r²SCAN+rVV10 predicts that a neutral Sb atom on N's site in clean GaN(0001)-2×2 with Ga adatoms (1.05 nm² cell) has a mean length of the Sb atom's bonds to the host (in the sixth atomic layer) of 2.53 Å.